Simulation summary

Task: estimate the PBEsol result for In₅As₃Sb₂ (I-4m2, #119).
Answer: E_form -0.13 eV atom⁻¹

Task: estimate the r2SCAN result for In3BN4 (P-43m).
Answer: E_form -0.07 eV atom⁻¹